DFT results

Formula & Case & Method & Remark & Result \\
\hline
Rh substituting for Ta in amorphous Ta40W35Si25 & mean over sites & RPBE on r2SCAN geometries & not checked against measurements; a learned potential made the glass; only 2 sites gave a value; sites were chosen for an easy hop of the host's atom & energy gained on bringing a Ta vacancy from far away to a neighbouring site 0.01 eV; energy barrier for hopping into an adjacent Ta vacancy 0.80 eV; vacancy-mechanism activation energy referenced to Ta self-diffusion, ΔE_m − E_b with E_b positive for attraction -0.04 eV \\
Zn substituting for Ta in amorphous TaN & mean over sites & r2SCAN meta-GGA & not checked against measurements; a learned potential made the glass; some hops differ from the host atom's; only 2 sites gave a value; sites were chosen for an easy hop of the host's atom & energy gained on bringing a Ta vacancy from far away to a neighbouring site -0.04 eV \\
Cu substituting for Ta in amorphous Ta50C25N25 & mean over sites & PBEsol on r2SCAN geometries & not checked against measurements; a learned potential made the glass; some hops differ from the host atom's; only 2 sites gave a value; sites were chosen for an easy hop of the host's atom & energy gained on bringing a Ta vacancy from far away to a neighbouring site 0.00 eV \\
Li substituting for Ta in amorphous Ta2N & mean over sites & PBEsol on r2SCAN geometries & not checked against measurements; a learned potential made the glass; sites were chosen for an easy hop of the host's atom & energy gained on bringing a Ta vacancy from far away to a neighbouring site 0.26 eV \\
W substituting for Ta in amorphous Ta75Si25 & mean over sites & PBEsol on r2SCAN geometries & not checked against measurements; a learned potential made the glass; sites were chosen for an easy hop of the host's atom & energy gained on bringing a Ta vacancy from far away to a neighbouring site -0.12 eV; energy barrier for hopping into an adjacent Ta vacancy 0.84 eV; vacancy-mechanism activation energy referenced to Ta self-diffusion, ΔE_m − E_b with E_b positive for attraction 0.56 eV \\
Sn on Ta's site in amorphous Ta4N5 & mean over sites & PBEsol on r2SCAN geometries & not checked against measurements; a learned potential made the glass; only 2 sites gave a value; sites were chosen for an easy hop of the host's atom & energy gained on bringing a Ta vacancy from far away to a neighbouring site 0.56 eV \\
Cu substituting for Ta in amorphous Cu50Ta50 & mean over sites & PBEsol on r2SCAN geometries & not checked against measurements; a learned potential made the glass; only 2 sites gave a value; sites were chosen for an easy hop of the host's atom & energy gained on bringing a Ta vacancy from far away to a neighbouring site -0.27 eV; energy barrier for hopping into an adjacent Ta vacancy 0.39 eV \\
Cu substituting for Ta in amorphous Ta2N & mean over sites & PBEsol on r2SCAN geometries & not checked against measurements; a learned potential made the glass; some hops differ from the host atom's; only 1 site gave a value; sites were chosen for an easy hop of the host's atom & energy gained on bringing a Ta vacancy from far away to a neighbouring site -0.11 eV; vacancy-mechanism activation energy referenced to Ta self-diffusion, ΔE_m − E_b with E_b positive for attraction -0.23 eV \\
Ru substituting for Ta in amorphous Ru50Ta50 & mean over sites & r2SCAN meta-GGA & not checked against measurements; a learned potential made the glass; only 1 site gave a value; sites were chosen for an easy hop of the host's atom & energy gained on bringing a Ta vacancy from far away to a neighbouring site -0.03 eV \\
Na substituting for Ta in amorphous Ta50C25N25 & mean over sites & RPBE on r2SCAN geometries & not checked against measurements; a learned potential made the glass; only 1 site gave a value; sites were chosen for an easy hop of the host's atom & energy gained on bringing a Ta vacancy from far away to a neighbouring site -0.10 eV; energy barrier for hopping into an adjacent Ta vacancy 0.35 eV; vacancy-mechanism activation energy referenced to Ta self-diffusion, ΔE_m − E_b with E_b positive for attraction -1.15 eV \\
W on Ta's site in amorphous TaB2 & mean over sites & r2SCAN meta-GGA & not checked against measurements; a learned potential made the glass; sites were chosen for an easy hop of the host's atom & energy gained on bringing a Ta vacancy from far away to a neighbouring site -0.05 eV; energy barrier for hopping into an adjacent Ta vacancy 1.77 eV; vacancy-mechanism activation energy referenced to Ta self-diffusion, ΔE_m − E_b with E_b positive for attraction -0.07 eV \\
Al on Ta's site in amorphous Ta4N & mean over sites & r2SCAN meta-GGA & not checked against measurements; a learned potential made the glass; some hops differ from the host atom's; sites were chosen for an easy hop of the host's atom & energy gained on bringing a Ta vacancy from far away to a neighbouring site 0.03 eV; vacancy-mechanism activation energy referenced to Ta self-diffusion, ΔE_m − E_b with E_b positive for attraction -0.36 eV \\
Ag substituting for Ta in amorphous Ta40W35Si25 & mean over sites & PBEsol on r2SCAN geometries & not checked against measurements; a learned potential made the glass; only 1 site gave a value; sites were chosen for an easy hop of the host's atom & energy gained on bringing a Ta vacancy from far away to a neighbouring site 0.25 eV; energy barrier for hopping into an adjacent Ta vacancy 0.35 eV; vacancy-mechanism activation energy referenced to Ta self-diffusion, ΔE_m − E_b with E_b positive for attraction -0.30 eV \\
Ru substituting for Ta in amorphous Ni50Ta50 & mean over sites & r2SCAN meta-GGA & not checked against measurements; a learned potential made the glass; only 2 sites gave a value; sites were chosen for an easy hop of the host's atom & energy gained on bringing a Ta vacancy from far away to a neighbouring site -0.55 eV; energy barrier for hopping into an adjacent Ta vacancy 0.71 eV \\
Mg substituting for Ta in amorphous Cu50Ta50 & mean over sites & PBEsol on r2SCAN geometries & not checked against measurements; a learned potential made the glass; only 1 site gave a value; sites were chosen for an easy hop of the host's atom & energy gained on bringing a Ta vacancy from far away to a neighbouring site 0.75 eV; energy barrier for hopping into an adjacent Ta vacancy 0.09 eV \\
Mo substituting for Ta in amorphous Ta50N32O18 & mean over sites & PBEsol on r2SCAN geometries & not checked against measurements; a learned potential made the glass; some hops differ from the host atom's; sites were chosen for an easy hop of the host's atom & energy gained on bringing a Ta vacancy from far away to a neighbouring site -0.31 eV \\